Crystal  Symmetry  Method  Remark  Energy difference ΔE with respect to the Cm arrangement having 67% dissimilar-atom pairs [meV per atom]
CdIn2SnAs3P  P1  HSE06 hybrid DFT  doubtful: it includes the strain energy of another functional's geometry  10.43